First-principles data

At the HISS level, an O vacancy near the interface of amorphous SiO2 on amorphous InGaZnO4 (model 2) (1.2 Å into the amorphous InGaZnO4 from interface 1) (remark: one site in one model; one charge is only metastable; the glass itself may hold the carrier; the defect moves or rebonds away from this site; a nearby site is lower; a lower structure may be missing; the same calculation in HSE06 missed its lab check) shows a thermodynamic transition level ε(+2/+1) relative to the valence band maximum of amorphous InGaZnO4 of 4.40 eV.